Computed values

Task: estimate the HSE06 result for MnFe2O4 (space group Cmcm).
Answer: theoretical smallest direct gap 2.30 eV, density 5.47 g cm⁻³ and ΔE vs. competing phases 99 meV per atom
Experiment gives MnFe2O4 (spinel, Fd-3m) a density of 5 g/cm³ (X-ray density).

Task: estimate the r2SCAN result for Li4CaP2 (space group R-3m).
Answer: net magnetic moment μ 0.00 μB per atom

Q: What does optB86b-vdW give for (PHI3)(PO2I2) (space group P1)?
A: The volume is 33.3 Å³ per atom.

Task: estimate the r²SCAN+U result for LiCoMnF6 (space group R3).
Answer: volume 11.3 Å³ per atom

Q: What does PBEsol+DMFT at 600 K, paramagnetic give for CrNbVO6 (space group P-421m) (double counting: following, kelvin: 600)?
A: The DMFT band gap in the paramagnetic phase is 0.6 eV, the largest long-lived local moment along one axis in paramagnetic DMFT is 2.9 μ_B and the maximum instantaneous local moment along a single axis (DMFT) is 3.07 μ_B.

Task: estimate the r2SCAN result for CaNi2Ge (space group P63/mmc).
Answer: net magnetic moment μ 0.00 μB per atom

Q: What does HSE06 give for KMgAs (space group P4/nmm)?
A: The ΔH_f is -0.78 eV atom⁻¹.

Q: What does r2SCAN give for CaU2O6 (space group P-3m1)?
A: The ΔH_f is -3.56 eV atom⁻¹.

Q: What does r²SCANh give for Ga3O3N (space group R-3m)?
A: The theoretical band-gap energy is 3.34 eV.

Q: What does r2SCAN give for La13Ni2Al4 (space group Immm)?
A: The ΔH_f is -0.16 eV atom⁻¹.

Q: What does r2SCAN give for Sr2Cu2O5 (space group Pmma)?
A: The density is 5.61 g cm⁻³, the ΔE vs. competing phases is 71 meV per atom, the crystal binding energy relative to isolated atoms is 4.59 eV atom⁻¹ and the density of states at the Fermi level is 0.41 per eV per atom.

Task: estimate the r2SCAN result for CaEu2H5Br (space group R3m).
Answer: density 5.08 g cm⁻³, ΔE vs. competing phases 41 meV per atom, crystal binding energy relative to isolated atoms 3.10 eV atom⁻¹ and density of states at the Fermi level 0.16 per eV per atom